Calculated properties

crystal & space group & functional & redness a* less yellowness b* \\
\hline
SnCuNiMg2Sb & R3m & r2SCAN+rVV10 & 34 \\
ScYTe2 & R-3m & r²SCAN & 28 \\